DFT results

trigonal BaV2N4 (P-31m) by HSE06 → theoretical least direct gap 2.33 eV
Al2ZrO5 (Cmcm) by HSE06 → theoretical least direct gap 6.63 eV